Task: estimate the r2SCAN+rVV10 result for the band of the umbrella of CH3 bonded to O (one mode per cell) at the reacting site after the step O-H* + Hf(MeCp)2Me(OMe) → O-Hf(MeCp)Me(OMe)* + MeCpH on (101)-oriented alpha-cristobalite SiO2 with 4.9 Q3 Si-OH surface sites per nm² (cell covering 1.6 square nanometres) (remark: such values missed their lab check in r2SCAN+rVV10; the product may have lower forms).
Answer: wave number (harmonic) 1466 cm^-1 and vibrational wavenumber in the harmonic approximation with hydrogen exchanged for deuterium 1092 cm^-1

Q: What does DFT-PBEsol give for the band of the skeletal bend at W bonded to five F and two O (mixed with the skeletal bend at Hf bonded to F and six O; one mode per cell) at the reacting site after the step O-H* + WF6 → O-WF5* + HF on hydroxylated (-111)-oriented monoclinic HfO2 surface with 2.3 × 10¹⁴ terminal and 2.3 × 10¹⁴ bridging OH per cm² (cell covering 1.3 square nanometres) (remark: such values missed their lab check in r2SCAN+rVV10; other bonds also changed, which the equation doesn't show; the product may have lower forms; less sure, as it couples to atoms that were held)?
A: The wave number (harmonic) is 312 cm^-1.

Task: estimate the rev-vdW-DF2 result for the band of the twist of GeH2 bonded to Ge and Si (mixed with the wag of GeH2 bonded to Ge and Si; one mode per cell) at the reacting site after the step Ge2H6(g) → Ge2H5* + H* (at the two atoms of one dimer (bare Si and bare Si)) on H/Si(001)-(2×1) (fully covered apart from the reacting sites) (cell covering 2.4 square nanometres) (remark: the product may have lower forms).
Answer: wave number (harmonic) 623 cm^-1

Task: estimate the rev-vdW-DF2 result for the band of the rock of NH2 bonded to Si (4 modes per cell) at the reacting site before the step N-H* + Hf(NMe2)4 → N-Hf(NMe2)3* + HNMe2 on β-Si3N4(10-10) with 4.5 NH2 and 4.5 NH per nm² (1.3 nm² cell) (remark: such values missed their lab check in r2SCAN+rVV10).
Answer: intensity-weighted ⟨ν̃_harm⟩ 925 cm^-1